First-principles data

[DFT-PBE] CuTa (P-6m2): density of states within about 0.2 eV of the Fermi level = 0.636 states/eV per atom, mean Fermi velocity = 4.649 10⁵ m/s
[DFT (r2SCAN)] InGaP2 (R-3m), (11-20) surface, 7.5 Å film: density of states within about 0.2 eV of the Fermi level = 0.204 states/eV per atom
[DFT-PBEsol] Au3In (Pmmn), (100) surface, 9.4 Å film: density of states within about 0.2 eV of the Fermi level = 0.410 states/eV per atom
[DFT (r2SCAN)] Pt2Sn3 (P63/mmc), (0001) surface, 13.0 Å film: density of states within about 0.2 eV of the Fermi level = 0.416 states/eV per atom
[r²SCAN+D3(BJ)] YCI (C2/m), sheet, 1 layer: density of states within about 0.2 eV of the Fermi level = 0.314 states/eV per atom
[DFT-PBE] Ni2ZnGa, (110) film, about 8 Å thick, with In for the outermost Ga: density of states within about 0.2 eV of the Fermi level = 0.549 states/eV per atom
[optB88-vdW] NbSe4Y (P2/m): density of states within about 0.2 eV of the Fermi level = 0.183 states/eV per atom
[DFT (LDA)] PbSc2 (P6_3/mmc): density of states within about 0.2 eV of the Fermi level = 1.654 states/eV per atom
[DFT (LDA)] (100) MoNTa surface (P4/nmm), 4.6 Å thick film: density of states within about 0.2 eV of the Fermi level = 0.697 states/eV per atom
[DFT-PBE] (110) Hf2NiRu surface (P4/mmm), 4.5 Å thick film: density of states within about 0.2 eV of the Fermi level = 0.666 states/eV per atom
[PW91] (11-20) MoN2Nb surface (P-6m2), 5.9 Å thick film: density of states within about 0.2 eV of the Fermi level = 0.445 states/eV per atom
[PBE+D3(BJ)] AuInTe2 (P3m1): density of states within about 0.2 eV of the Fermi level = 0.236 states/eV per atom
[DFT (r2SCAN)] Ag2InSn (P21/m), (010) surface, 9.8 Å film: density of states within about 0.2 eV of the Fermi level = 0.363 states/eV per atom
[WC] (11-20) AlB2-type yttrium disilicide surface, 8.1 Å thick film (remark: doubtful): density of states within about 0.2 eV of the Fermi level = 0.299 states/eV per atom
[DFT (LDA)] NbWTe4 (Pmn21), sheet, 1 layer: density of states within about 0.2 eV of the Fermi level = 0.303 states/eV per atom
[DFT (LDA)] 1T-tantalum disulfide, two-dimensional (2D) nanosheet, layer count 1: density of states within about 0.2 eV of the Fermi level = 0.489 states/eV per atom
[DFT-PBE] C16 Zr2Ni (I4/mcm), (101) surface, 4.1 Å film: density of states within about 0.2 eV of the Fermi level = 1.249 states/eV per atom
[DFT (LDA)] Ge2PbSi (Cm): density of states within about 0.2 eV of the Fermi level = 0.087 states/eV per atom
[WC] (10-10) NiAs-type nickel(II) sulfide surface, 14.9 Å thick film: density of states within about 0.2 eV of the Fermi level = 0.737 states/eV per atom
[DFT-PBE] (010) Au3In2Sb surface (C2/m), 10.5 Å thick film (remark: doubtful): density of states within about 0.2 eV of the Fermi level = 0.368 states/eV per atom
[DFT (r2SCAN)] (11-20) Al6Ni surface (R-3m), 4.2 Å thick film: density of states within about 0.2 eV of the Fermi level = 0.587 states/eV per atom
[DFT (r2SCAN)] (001) N5Ti4Zr surface (Immm), 22.9 Å thick film: density of states within about 0.2 eV of the Fermi level = 0.441 states/eV per atom
[DFT-PBE] (100) Al2Cu surface (C2/m), 20.1 Å thick film: density of states within about 0.2 eV of the Fermi level = 0.336 states/eV per atom
[DFT-PBEsol] TiCrC2 (R-3m), (10-10) surface, 5.1 Å film (remark: doubtful): density of states within about 0.2 eV of the Fermi level = 0.687 states/eV per atom